K5Bi4(0 0 1) (C2/m)
functional: r2SCAN+rVV10
work function Φ: 2.3 eV

α-Zr(11-21)
functional: r2SCAN+rVV10
work function Φ: 3.4 eV
experiment: Zr (P63/mmc): work function = 4.1 eV (thermionic emission)

In3Sn(1 1 -2) (C2/m)
functional: RPBE
work function Φ: 3.7 eV

InSb2Te (P4/mmm), (110) surface
functional: r2SCAN+rVV10
work function Φ: 4.3 eV